First-principles data

We ran r2SCAN meta-GGA on Ni3ZnAl2 in P4/mmm and found that its density of states within about 0.2 eV of the Fermi level is 0.453 states/eV per atom. We ran r2SCAN meta-GGA on the (001) facet of Ba3Zn2Ge4 in C2/m (8.9 Å slab) and found that its density of states within about 0.2 eV of the Fermi level is 0.460 states/eV per atom. When Cs2PdAuO4 in Amm2 is calculated with BLYP, the density of states within about 0.2 eV of the Fermi level is 0.746 states/eV per atom. We ran vdW-DF2 on Ir3Si in I4/mcm and found that its density of states within about 0.2 eV of the Fermi level is 0.579 states/eV per atom. We ran DFT-LDA on the (110) facet of L10 TaIr (6.0 Å slab) and found that its density of states within about 0.2 eV of the Fermi level is 1.068 states/eV per atom. When Ti3Ga in Pmmn is calculated with WC, the density of states within about 0.2 eV of the Fermi level is 0.929 states/eV per atom. We ran r2SCAN+rVV10 on CoPd2 in I4/mmm and found that its density of states within about 0.2 eV of the Fermi level is 0.702 states/eV per atom, its mean Fermi velocity is 4.611 10⁵ m/s, its spin polarisation near the Fermi level is -61.15 % and its largest spin moment on one atom is 2.247 μB. When the (110) facet of Ti4RuAg in P4/mmm (8.5 Å slab) is calculated with DFT (PBEsol), the density of states within about 0.2 eV of the Fermi level is 1.154 states/eV per atom. When the (11-20) facet of Au3In3BiSb2 in P3m1 (4.6 Å slab) is calculated with DFT (PBEsol) (remark: doubtful), the density of states within about 0.2 eV of the Fermi level is 0.528 states/eV per atom. We ran r2SCAN+SOC on the (101) facet of Ba2La4As3N2 in I4/mmm (14.3 Å slab) and found that its density of states within about 0.2 eV of the Fermi level is 0.326 states/eV per atom. We ran r2SCAN meta-GGA on a (010) surface slab of W5Ag (slab thickness ca. 14 Å, Miller indices {100} in the underlying cubic lattice, Ta substitution at the outermost W positions) and found that its density of states within about 0.2 eV of the Fermi level is 1.083 states/eV per atom. We ran DFT (PBEsol) on the (100) facet of Ba3LaO4 in I4/mmm (10.7 Å slab) and found that its density of states within about 0.2 eV of the Fermi level is 0.394 states/eV per atom. When the (110) surface of V8Co in I4/mmm (6.2 Å film) is calculated with r2SCAN meta-GGA, the density of states within about 0.2 eV of the Fermi level is 1.326 states/eV per atom. When Nb2Co2In in P4/mbm is calculated with r2SCAN+rVV10, the density of states within about 0.2 eV of the Fermi level is 0.694 states/eV per atom. We ran r2SCAN meta-GGA on the (110) facet of Fe4Ge in I4/m (8.7 Å slab) and found that its density of states within about 0.2 eV of the Fermi level is 0.769 states/eV per atom, its spin polarisation near the Fermi level is -58.29 % and its largest spin moment on one atom is 2.870 μB. When Au3Ag in P-6m2 is calculated with MS0, the density of states within about 0.2 eV of the Fermi level is 0.301 states/eV per atom and the mean Fermi velocity is 12.15 10⁵ m/s.